Q: What does WC give for trigonal scandium aluminum gallium arsenide (ScAl6GaAs8) in P3m1?
A: The computed lowest direct bandgap is 1.139 eV.